{"formula": "(100)-oriented orthorhombic Pb4O3Br2 surface", "sg": "Pbam, orthorhombic", "case": "against: water", "xc": "HSE06, as a correction to r2SCAN+rVV10", "ionisation energy by HSE06 [eV]": 6.12, "electron affinity by HSE06 [eV]": 3.56}
{"formula": "rhombohedral Zr6RbO12", "sg": "R-3, rhombohedral", "xc": "PBEsol", "density [g/cm³]": 4.89, "energy above competing phases [meV/atom]": 132, "states at Fermi level [per eV per atom]": 0.25}
{"formula": "orthorhombic Fr2O", "sg": "Pnma, orthorhombic", "xc": "HSE06", "computed band gap [eV]": 1.87}
{"formula": "trigonal Ti8Rb3O8N4", "sg": "P-3m1, trigonal", "xc": "r2SCAN", "bulk modulus [GPa]": 137}
{"formula": "tetragonal Pt5HfMg", "sg": "P4/mmm, tetragonal", "xc": "r2SCAN", "magnetic moment [μB per atom]": 0.00}
{"formula": "cubic Cu3KGe4Si3S12", "sg": "P-43n, cubic", "xc": "HSE06", "computed band gap [eV]": 3.09}
{"formula": "Fe2RhAl2", "sg": "I4/mmm", "case": "(110) surface", "xc": "r2SCAN", "surface energy [J/m²]": 2.04}
{"formula": "trigonal Ta3Zr2MgC6", "sg": "P-3m1, trigonal", "xc": "r2SCAN", "density [g/cm³]": 9.59, "energy above competing phases [meV/atom]": 71, "cohesive energy [eV/atom]": 7.51, "states at Fermi level [per eV per atom]": 0.19}
{"formula": "orthorhombic Ra3Ge2Si2Se", "sg": "Pnma, orthorhombic", "case": "neutral Se vacancy, Se-rich", "xc": "r2SCAN+rVV10", "formation energy [eV]": 4.74}
{"formula": "orthorhombic NaSc7V7O32Cl", "sg": "Fmm2, orthorhombic", "xc": "HSE06", "magnetic moment [μB per atom]": 0.00}
{"formula": "(210)-oriented cubic Pb3BaS4 surface", "sg": "Pm-3m, cubic", "xc": "r2SCAN+rVV10", "surface energy [J/m²]": 0.46}
{"formula": "La2SiO5", "sg": "P21/c", "xc": "HSE06", "computed least direct gap [eV]": 6.30, "computed band gap with spin-orbit coupling [eV]": 6.22, "lab value": "optical gap 4.94 eV (undoped, indirect-allowed Tauc plot, diffuse reflectance)"}
{"formula": "FeCoGe2", "sg": "P21", "case": "(100) surface", "xc": "r2SCAN", "work function [eV]": 4.56}
{"formula": "(110)-oriented pyrochlore AgSbO3 surface", "xc": "r2SCAN", "surface energy [J/m²]": 1.40}
{"formula": "tetragonal IrNiSi4", "sg": "P4/mmm, tetragonal", "xc": "r2SCAN", "bulk modulus [GPa]": 183}
{"formula": "orthorhombic SrBa2O3", "sg": "Immm, orthorhombic", "xc": "r2SCAN", "formation energy [eV per atom]": -2.81}